Computed values

aminated (001) surface of monoclinic HfO2 with 3.8 bridging NH2 and 3.8 bridging OH groups per nm², F atom (in C4F5; bonded to C; F-C 1.33 Å; one of 4 alike) of reacted hexafluorobutadiene (split into C4F5 (on O) and F (on Hf)), at a coverage of 0.95/nm²; r2SCAN ΔSCF on r2SCAN+rVV10 geometries (remark: not checked against measurements; the surface is metastable, as it has a lower form; other products may be lower); core-level F 1s binding-energy shift (relative to F bonded to C in gaseous C4F6, F-C 1.31 Å) -2.39 eV; initial-state part of the F 1s shift (relative to F bonded to C in gaseous C4F6, F-C 1.31 Å) -1.14 eV; final-state (screening) part of the F 1s shift (relative to F bonded to C in gaseous C4F6, F-C 1.31 Å) -1.25 eV